[RPA@r2SCAN] CrWB2 (#109): energy of mixing from CrB and WB in the I41/amd structure = 9.066 meV/atom